V_O–N complex near the a-Hf0.5Zr0.5O2/a-SiO2 interface, at a depth of 1.2 Å in amorphous Hf0.5Zr0.5O2 from interface 1 by r²SCAN (remark: one site in one model; a metastable level in HSE06; the same calculation in HSE06 missed its lab check) => transition level above valence band of amorphous Hf0.5Zr0.5O2 (0/-1) 1.27 eV